DFT results

HSE06 on r2SCAN geometries predicts that an O atom (bonded to 3 Zn; 3.55 Å from the defect) at interstitial H (charge -1; as a hydroxyl; nearest metals Ga at 2.3 Å, Zn at 2.3 Å, Zn at 2.6 Å, Zn at 2.7 Å and Zn at 2.8 Å) in amorphous mixed oxide of indium, gallium and zinc in the atomic proportions 1:3:6 (remark: such values missed their lab check; a learned potential made the glass; metals trap two of the electrons, and in HSE06 such forms are almost never as stable as charge +1; the sign means little, as η is near 1) has a C_Q (e²qQ/h) of ¹⁷O of 3.00 MHz.